{"compound": "iron aluminum rhodium oxide FeAl2Rh3O9", "space_group": "P63/mmc", "method": "r2SCAN+U", "density ρ [g/cc]": 6.11}
{"compound": "Y-Mg-Rh-Zn compound YMgRh3Zn", "space_group": "R3m", "method": "r2SCAN", "density ρ [g/cc]": 8.08, "energy relative to the most stable decomposition products [meV atom⁻¹]": 40, "crystal binding energy relative to isolated atoms [eV atom⁻¹]": 4.52, "N(EF) [per eV per atom]": 0.80}
{"compound": "Al1 B1 O5 V1", "space_group": "Pmma", "method": "r2SCAN+U", "density ρ [g/cc]": 3.37, "energy relative to the most stable decomposition products [meV atom⁻¹]": 102}
{"compound": "yttrium boride Y3B", "space_group": "Cmcm", "method": "r2SCAN", "density ρ [g/cc]": 4.51, "energy relative to the most stable decomposition products [meV atom⁻¹]": 96, "crystal binding energy relative to isolated atoms [eV atom⁻¹]": 4.78, "N(EF) [per eV per atom]": 0.98}